Simulation summary

Formula	Space group	Case	Method	Remark	Result
TiO₂-B	-	Ni_Ti, site 4i at 0.1 0 0.21, in the growth that favours it most	r²SCAN with HSE06 band edges	-	defect formation energy at the valence band maximum (q = +3) -1.07 eV
Zn3(AsO4)2	P21/c	interstitial O, in the growth that favours it most	r²SCAN with HSE06 band edges	-	defect formation energy at the valence band maximum (q = +2) -0.46 eV; defect formation energy at the valence band maximum (q = +1) 1.14 eV; defect formation energy at the valence band maximum (q = 0) 2.79 eV; defect formation energy at the valence band maximum (q = -1) 5.76 eV; defect formation energy at the valence band maximum (q = -2) 8.39 eV
AgIn3P2Te2	P-4m2	Ni on In's site, site 1d at 0 0 0.5, in the growth that favours it most	r²SCAN+rVV10 with HSE06 band edges	further charges may be stable	defect formation energy at the valence band maximum (q = -1) 2.06 eV
weberite-type Ca₂Sb₂O₇	-	Cl_O, site 8h at 0 0.09 0.27, in the growth that favours it most	r²SCAN with HSE06 band edges	further charges may be stable	defect formation energy at the valence band maximum (q = +1) -1.19 eV
CdZnO2	Pna21	Fe on Zn's site, in the growth that favours it most	r²SCAN with HSE06 band edges	further charges may be stable; Its formation energy is below zero at every Fermi level, so either the crystal takes up this defect in bulk, or a competing phase that would limit it isn't listed	defect formation energy at the valence band maximum (q = +3) -1.44 eV; defect formation energy at the valence band maximum (q = +2) -1.32 eV
defect chalcopyrite HgAl₂Se₄	-	Mn_Al, site 2c at 0 0.5 0.25, in the growth that favours it most	r²SCAN with HSE06 band edges	further charges may be stable	defect formation energy at the valence band maximum (q = +3) 0.68 eV; defect formation energy at the valence band maximum (q = +2) 0.12 eV; defect formation energy at the valence band maximum (q = +1) 0.38 eV; defect formation energy at the valence band maximum (q = 0) 0.94 eV
YSc₃Se₆	P2₁/m	Mn_Sc, site 2e at 0.71 0.25 0.98, in the growth that favours it most	r²SCAN with HSE06 band edges	-	defect formation energy at the valence band maximum (q = +2) 0.51 eV; defect formation energy at the valence band maximum (q = +1) 0.19 eV; defect formation energy at the valence band maximum (q = 0) 0.39 eV; defect formation energy at the valence band maximum (q = -1) 0.92 eV
ordered Sc₀.₂₅Al₀.₇₅N	Cm	O_N, site 2a at 0.56 0 0.25, in the growth that favours it most	r²SCAN with HSE06 band edges	further charges may be stable	defect formation energy at the valence band maximum (q = 0) 1.09 eV
Mg₂GaSbN₄	Pmn2₁	O_N, site 2a at 0 0.34 0.13, in equilibrium with the phases into which the crystal would decompose	r²SCAN with HSE06 band edges	further charges may be stable	defect formation energy at the valence band maximum (q = +1) -0.31 eV
TeO3	R-3c	C on O's site, in equilibrium with the phases into which the crystal would decompose	r²SCAN with HSE06 band edges	-	defect formation energy at the valence band maximum (q = +2) 1.81 eV
TiGeO4	P21/c	Al on Ge's site, in the growth that favours it most	r²SCAN with HSE06 band edges	-	defect formation energy at the valence band maximum (q = 0) 1.55 eV; defect formation energy at the valence band maximum (q = -1) 1.87 eV
Hf₂ON₂	P1	Fe_Hf, site 1a at 0.53 0.76 0.72, in the growth that favours it most	r²SCAN with HSE06 band edges	further charges may be stable	defect formation energy at the valence band maximum (q = +2) 3.77 eV; defect formation energy at the valence band maximum (q = +1) 3.10 eV; defect formation energy at the valence band maximum (q = 0) 3.50 eV; defect formation energy at the valence band maximum (q = -1) 4.45 eV; defect formation energy at the valence band maximum (q = -2) 6.61 eV; defect formation energy at the valence band maximum (q = -3) 9.99 eV
Sr2ZnN2	I4/mmm	O on N's site, in the growth that favours it most	r²SCAN with HSE06 band edges	further charges may be stable	defect formation energy at the valence band maximum (q = +1) -0.16 eV
LiInMo₃O₈	P3m1	Re_Mo, in the growth that favours it most	r²SCAN with HSE06 band edges	further charges may be stable	defect formation energy at the valence band maximum (q = +1) -1.38 eV; defect formation energy at the valence band maximum (q = 0) 0.22 eV
double perovskite La₂MgGeO₆	-	Ni_Mg, in the growth that favours it most	r²SCAN with HSE06 band edges	further charges may be stable	defect formation energy at the valence band maximum (q = +1) -1.65 eV; defect formation energy at the valence band maximum (q = 0) -0.04 eV
Bi2OS2	P4/nmm	interstitial O, in the growth that favours it most	r²SCAN+rVV10 with HSE06 band edges	-	defect formation energy at the valence band maximum (q = +4) 0.18 eV; defect formation energy at the valence band maximum (q = +3) 0.82 eV
Sr₂(CN₂)Cl₂	C2/m	Si_N, in the growth that favours it most	r²SCAN with HSE06 band edges	further charges may be stable	defect formation energy at the valence band maximum (q = +3) -0.95 eV; defect formation energy at the valence band maximum (q = +2) 0.99 eV
NbOF₃	Cmcm	Mo_Nb, in the growth that favours it most	r²SCAN+rVV10 with HSE06 band edges	further charges may be stable	defect formation energy at the valence band maximum (q = +1) -3.20 eV
monazite-type BiPO₄	-	Sn_Bi, in the growth that favours it most	r²SCAN with HSE06 band edges	-	defect formation energy at the valence band maximum (q = +1) -1.35 eV
K2UO4	I4/mmm	interstitial K, in the growth that favours it most	r²SCAN with HSE06 band edges	-	defect formation energy at the valence band maximum (q = 0) 0.51 eV
luzonite Ga₀.₇₅Al₀.₂₅As	P-43m	Mn_Ga, in the growth that favours it most	r²SCAN with HSE06 band edges	-	defect formation energy at the valence band maximum (q = +1) 1.54 eV; defect formation energy at the valence band maximum (q = 0) 1.22 eV; defect formation energy at the valence band maximum (q = -1) 1.42 eV
Ca₂Zr₃O₈	C2/m	N_O, site 4i at 0.1 0 0.41, in the growth that favours it most	r²SCAN with HSE06 band edges	-	defect formation energy at the valence band maximum (q = +2) -0.02 eV
La5O2NS4	C2/m	C on O's site, site 4i at 0.5 0 0.09, in the growth that favours it most	r²SCAN with HSE06 band edges	further charges may be stable	defect formation energy at the valence band maximum (q = +3) 0.78 eV
SrGa₂O₄	P2₁	vanadium substitutional on gallium, site 2a at 0.22 0.67 0.72, in the growth that favours it most	r²SCAN with HSE06 band edges	further charges may be stable	defect formation energy at the valence band maximum (q = +2) -5.32 eV; defect formation energy at the valence band maximum (q = +1) -2.67 eV; defect formation energy at the valence band maximum (q = 0) 1.17 eV
NbSbO4	Pna21	Sb on Nb's site, in the growth that favours it most	r²SCAN with HSE06 band edges	further charges may be stable	defect formation energy at the valence band maximum (q = 0) 0.10 eV
ordoñezite (ZnSb₂O₆)	-	Znᵢ, in the growth that favours it most	r²SCAN with HSE06 band edges	further charges may be stable	defect formation energy at the valence band maximum (q = +1) -0.69 eV
LiBa2ReN4	P21/m	Mo on Re's site, in the growth that favours it most	r²SCAN with HSE06 band edges	-	defect formation energy at the valence band maximum (q = 0) 1.44 eV; defect formation energy at the valence band maximum (q = -1) 2.40 eV
Ruddlesden–Popper Ba₃Zr₂O₇	-	Baᵢ, in the growth that favours it most	r²SCAN with HSE06 band edges	further charges may be stable	defect formation energy at the valence band maximum (q = +2) -4.04 eV
BaAl(BO₃)F₂	P-62c	vanadium substitutional on aluminum, in the growth that favours it most	r²SCAN with HSE06 band edges	-	defect formation energy at the valence band maximum (q = +2) -4.94 eV; defect formation energy at the valence band maximum (q = +1) -2.95 eV; defect formation energy at the valence band maximum (q = 0) 0.57 eV; defect formation energy at the valence band maximum (q = -1) 6.35 eV; defect formation energy at the valence band maximum (q = -2) 14.43 eV
Ba2LaBiO6	C2/m	W on Bi's site, in the growth that favours it most	r²SCAN with HSE06 band edges	-	defect formation energy at the valence band maximum (q = +1) -2.12 eV
WO2Cl2	Pmc21	Cl on O's site, site 2a at 0 0.49 0.48, in equilibrium with the phases into which the crystal would decompose	r²SCAN+rVV10 with HSE06 band edges	further charges may be stable	defect formation energy at the valence band maximum (q = +1) -1.70 eV; defect formation energy at the valence band maximum (q = 0) 0.62 eV
Zr₂N₂Se	P6₃/mmc	O_N, in the growth that favours it most	r²SCAN with HSE06 band edges	further charges may be stable; Its formation energy is below zero at every Fermi level, so either the crystal takes up this defect in bulk, or a competing phase that would limit it isn't listed	defect formation energy at the valence band maximum (q = 0) -0.17 eV